Simulation summary

| Formula | Theory | Energy from the start [eV] |
|---|---|---|
| Si: silicon with 4 Si added, in charge state +2, structure 4d1df1 | PBEsol | 0.42 |